Calculated properties

| Formula | Symmetry | Method | Computed band gap [eV] |
|---|---|---|---|
| Ag₂CuO₇P₂ | C2/c, No. 15 | HSE06 | 3.29 |
| BaO₈SrY₄ | Pmc2₁, No. 26 | HSE06 | 4.98 |
| O₆PtSr₂Te | C2/m, No. 12 | HSE06 | 3.24 |
| AgCsH₆Ru | Cm, No. 8 | HSE06 | 2.08 |
| MnPdSc₂ | P4/mmm, No. 123 | r2SCAN | 0.00 |
| Au₈Cr₂Pd | Immm, No. 71 | r2SCAN | 0.00 |
| Cs₂F₆Te | P-3m1, No. 164 | r2SCAN | 4.23 |
| C9H24CoNP2S | P-1 | r2SCAN+rVV10 | 2.69 |
| CsF₅OTiZn | Imma, No. 74 | HSE06 | 4.93 |
| TaRuAs | P-6m2 | HSE06 | 0.00 |
| CuZrF6 | I4/mmm | r2SCAN | 0.87 |
| C₁₀H₁₁F₄N₃O₆ | C2, No. 5 | HSE06 | 5.72 |
| AgBaScSe₃ | Pnma, No. 62 | r2SCAN+rVV10 | 1.05 |
| InAlS3 | P61 | HSE06 | 3.44 |
| F₃InMn | P-1, No. 2 | r2SCAN+U+rVV10 | 1.54 |
| C₇H₅FN₂S | P2₁/c, No. 14 | HSE06 | 4.25 |